Simulation summary

one substitutional arsenic atom on the molybdenum sublattice 4.6 Å beneath the Mo/Si-terminated (110) facet of tetragonal-phase MoSi2
functional: rev-vdW-DF2
remark: this method missed its lab check on pure metals
substitutional incorporation energy (As source: gaseous AsH3 minus 3/2 H2, Mo sink: crystalline Mo): 4.11 eV